Task: estimate the HSE06 result for C on O's site with added F near the interface of amorphous SiO2 on amorphous InGaZnO4 (model 2) (2.0 Å into the amorphous InGaZnO4 from interface 1) (remark: one site in one model; includes a wider rearrangement of the stack; not checked against measurements).
Answer: binding energy E_b referenced to an isolated F atom, positive for a bound state, with the defect charge unchanged at +1 3.57 eV

Task: estimate the HSE06 result for Al_Ga with added F near the a-Al₂O₃/a-InGaZnO₄ interface (2.2 Å into the amorphous InGaZnO4 from interface 1) (remark: one site in one model; an unsure charge correction; not checked against measurements).
Answer: energy gain on capture of a free F atom (positive if bound), Fermi level at the a-InGaZnO₄ conduction band minimum 3.79 eV